Task: estimate the r²SCAN+U, harmonic result for Ra2SrMoO6 (I4/m, no. 87).
Answer: Sr-projected mean phonon frequency from r2SCAN+U 168 cm^-1